DFT results

Q: What does r2SCAN+rVV10 give for the reaction SiHCl3(g) → SiCl3* + H* (dissociative adsorption) at the two atoms of the upper terrace's last dimer (bare Si and bare Si) on clean Si(001)-2×1 with rebonded SB steps (4.73 nm² cell) (remark: not checked against measurements; the steps were kept buckled, though a level form with spins is lower in some methods)?
A: The E_ads of the unreacted molecule (negative = bound) is -0.45 eV and the ΔE_rxn from the separated reactants to the product is -2.33 eV.

Task: estimate the rev-vdW-DF2//r2SCAN+rVV10 result for the ligand transfer F* + GeCl4 → Cl* + GeFCl3, which hands Cl to a top Hf atom (originally bonded to 5 F and 3 O) on fluorinated m-HfO2(-111) with 18.3 F/nm² (1.31 nm² cell) (remark: not checked against measurements; the starting site has a lower form; the surface is metastable, as it has a lower form).
Answer: adsorption energy E_ads prior to reaction, with negative values for exothermic adsorption -0.36 eV, ΔE_rxn (separated reactants → adsorbed products, before desorption) 0.44 eV and overall reaction energy for the lowest-energy surface structure found, separated reactants to separated products 0.53 eV